harmonic transition-state theory on RPBE//rev-vdW-DF2 gives the H₂* + F* → HF* + H* step on the Si/Ti-terminated (0001) facet of Ti₅Si₃ (remark: the program warned about an electronic state; its magnetic state may differ from rev-vdW-DF2's; a much lower path may exist) a log10 of the forward rate constant in s⁻¹ (200 °C, per site at unit coverages) of -13.9, a log10 of the forward rate constant in s⁻¹ (300 °C, per site at unit coverages) of -9.3, a log10 of the forward rate constant in s⁻¹ (400 °C, per site at unit coverages) of -6.1 and a log10 of the backward rate constant in s⁻¹ (300 °C, per site at unit coverages) of -1.6. RPBE//r2SCAN+rVV10 predicts that the reaction O(surface) + 2 HBr(g) → 2 Br(surface) + H2O(g) on initially bare monoclinic HfO2(-111), after replacing 3.1 O per nm² by 2 Br each (1.31 nm² cell) (remark: not checked against measurements) has a mean reaction energy (from zero up to this coverage) of -0.67 eV and a mean reaction energy (from 1.5 per nm² up to this coverage) of -0.14 eV. harmonic transition-state theory on r2SCAN+rVV10//rev-vdW-DF2 gives splitting of CH₂OH* into co-products CH₂* and OH* on the (10-11) face of ruthenium (remark: the same calculation in rev-vdW-DF2 missed its lab check on barriers) a log10 of the forward rate constant in s⁻¹ (200 °C) of 8.6, a log10 of the forward rate constant in s⁻¹ (300 °C) of 9.4, a log10 of the forward rate constant in s⁻¹ (400 °C) of 9.9 and a log10 of the backward rate constant in s⁻¹ (300 °C, per site at unit coverages) of -3.2. transition-state theory on rev-vdW-DF2//r2SCAN+rVV10 predicts that the ligand transfer F* + AlCl3 → Cl* + AlFCl2, which hands Cl to a top Al atom (originally bonded to 3 O and 3 F) on fluorinated alpha-Al₂O₃(0001), 15.3 F/nm² (1.37 nm² supercell) (remark: r2SCAN+rVV10 missed its lab check on barriers; a surface atom is also pulled from its site; the products lie above the transition state) has a log10 of the rate of crossing the barrier in s⁻¹ (from the gas at 1 Torr, per free site, 150 °C) of -13.3, a log10 of the rate of crossing the barrier in s⁻¹ (from the gas at 1 Torr, per free site, 250 °C) of -10.5, a log10 of the rate of crossing the barrier in s⁻¹ (from the gas at 1 Torr, per free site, 350 °C) of -8.5, a log10 of the rate constant of crossing the barrier in s⁻¹ (from the adsorbed state, 150 °C) of -5.0, a log10 of the rate constant of crossing the barrier in s⁻¹ (from the adsorbed state, 250 °C) of -1.7 and a log10 of the rate constant of crossing the barrier in s⁻¹ (from the adsorbed state, 350 °C) of 0.6.